Computed values

Formula & Symmetry & Functional & States at the Fermi level [per eV per atom] \\
\hline
nickel cobalt palladium telluride (NiCoPd2Te6) & R3 & r2SCAN meta-GGA & 0.55 \\
DyCo2In intermetallic & Pmma & r2SCAN meta-GGA & 0.55 \\
Ca3Pd2Pt7 intermetallic & R-3m & r2SCAN meta-GGA & 0.50 \\
Mg8CoGa2 intermetallic & C2/m & r2SCAN meta-GGA & 0.35 \\
LaTaRu2 intermetallic & P4/mmm & r2SCAN meta-GGA & 0.77 \\
hafnium iron boride (HfFe4B2) & P42/mnm & r2SCAN meta-GGA & 0.48 \\
cerium nickel silicide (Ce3Ni6Si2) & Im-3m & r2SCAN meta-GGA & 0.94 \\
MgAg2Ga3 & Pmc21 & r2SCAN meta-GGA & 0.30 \\
CaMg6Zn6 intermetallic & Immm & r2SCAN meta-GGA & 0.30 \\
strontium niobium oxide (Sr4Nb3O10) & I4/mmm & r2SCAN meta-GGA & 0.24 \\
magnesium ruthenium iridium boride (Mg2RuIr5B2) & P4/mbm & r2SCAN meta-GGA & 0.28 \\
MgPtCuZn intermetallic & I-4m2 & r2SCAN meta-GGA & 0.32 \\
copper indium titanium selenide (CuInTiSe3) & P21/m & r2SCAN meta-GGA & 0.041 \\
Zr5GeSb2 & I4/mcm & r2SCAN meta-GGA & 0.58 \\
Ag2In intermetallic & C2/c & r2SCAN meta-GGA & 0.29 \\
Cu4Au3Al intermetallic & Immm & r2SCAN meta-GGA & 0.24 \\